DFT results

Na-Cd compound Na2Cd (space group P6_3/mmc, hexagonal), (20-23)-oriented surface by r2SCAN+rVV10 -> work function 2.85 eV
Au-Cu-Al compound Au2CuAl (space group Fm-3m, cubic) by DFT-PBEsol -> volume 14.9 Å³ per atom
NaBaSnTaO6 (space group F-43m, cubic), (210)-oriented surface by DFT-r2SCAN (remark: may be polar) -> surface energy 1.58 J/m²
quadruple perovskite LaCu3Fe4O12 by r2SCAN+U -> energy of formation -1.62 eV per atom
Co-Sn compound CoSn4 (space group Ccce, orthorhombic), (010)-oriented surface by DFT-r2SCAN (remark: on (010), next to Sn) -> barrier to splitting gaseous H2 in r2SCAN 0.93 eV, energy of H2's fragments side by side in r2SCAN 0.49 eV, transition-state energy for splitting H2 in r2SCAN 0.93 eV
Cs3SnTe3 (cesium tin telluride) (space group C2/c, monoclinic), (111)-oriented surface by DFT-r2SCAN -> surface energy 0.21 J/m²
NaCa3AlAs2Se2 (space group P2/m, monoclinic) by r2SCAN+rVV10 -> shear modulus 33 GPa, Young's modulus 81 GPa
lead dioxide (space group P-3m1, trigonal) by r2SCAN+rVV10 -> density 9.25 g/cm³, energy above competing phases 157 meV/atom, cohesive energy 3.81 eV/atom [experiment: PbO2 (P42/mnm): cohesive energy 3.34 eV per atom (heats of formation); PbO2 (tetragonal, P42/mnm): density 9375 kg/m³ (293 K)]
Cs2Zn3S4 (cesium zinc sulfide) (space group Ibam, orthorhombic) by DFT-r2SCAN -> bulk modulus 33 GPa
Cu15O8 (space group R-3m), (0001) surface, slab: large by DFT-r2SCAN -> adsorption energy of H2O by r2SCAN -1.06 eV, adsorption energy of NH3 by r2SCAN -1.62 eV, adsorption energy of H2O less that of NH3 by r2SCAN 0.55 eV
ScTa3C3 (scandium tantalum carbide) (space group Cmcm, orthorhombic), (010)-oriented surface by DFT-PBEsol -> work function 3.80 eV
Ca23HgSn4O32 (calcium mercury tin oxide) (space group Cmmm, orthorhombic) by r2SCANh -> energy of formation -2.88 eV per atom
spinel magnesium indium selenide by r2SCAN+rVV10 -> net moment 0.00 μB per atom
Ti8Ga5N4 (titanium gallium nitride) (space group P-6m2, hexagonal) by DFT-r2SCAN -> bulk modulus 162 GPa
Mo4MnSiB2 (space group I4/mcm, tetragonal), elements: metals by DFT-r2SCAN -> energy of the cheapest swap of two unlike atoms 0.60 eV
monoclinic barium carbonate, (100)-oriented surface by DFT-r2SCAN -> surface energy 0.42 J/m²
Ti8C3N4 (space group P4_332, cubic) by DFT-PBEsol -> resistivity at 300 K 78.9 μΩ cm
CdGe3Se4 (space group R3m, rhombohedral) by r2SCAN+rVV10 -> bulk modulus 47 GPa
WTe2S2O15 (space group Cc, monoclinic) by r2SCAN+D4 -> energy of formation -1.30 eV per atom
Pt2GaAl (space group P21), (100) surface by DFT-r2SCAN -> adsorption energy of whole CO2 in r2SCAN -0.13 eV
NiIrGe2 (nickel iridium germanide) (space group P2_1, monoclinic), (101)-oriented surface, spin-unpolarized by r2SCAN+rVV10 -> work function 4.53 eV
Zn3Sc3N5 (space group P63/mmc) by DFT-r2SCAN -> density 5.32 g/cm³, energy above competing phases 10 meV/atom, cohesive energy 4.86 eV/atom
Lu2Ge2O7 (space group P41212), (001) surface by DFT-r2SCAN (remark: may be polar) -> surface energy 1.58 J/m²
Hf21HgGe2C14Sb12 (space group R-3, rhombohedral) by DFT-r2SCAN -> net moment 0.00 μB per atom